| Compound | Symmetry | Theory | Remark | Energy of mixing from PtGeTe and PtGeS in the P213 structure [meV/atom] |
|---|---|---|---|---|
| Pt$_2$Ge$_2$TeS | P2$_1$ | AM05 | doubtful: it includes the strain energy of another functional's geometry | 65.84 |
| Pt$_4$Ge$_4$Te$_3$S | R3 | r²SCAN+SOC | - | 46.44 |